## FeGa2(PO4)3 [C2]
r2SCAN+U results
effective hole mass along a direction 5° from the a axis: 32 m0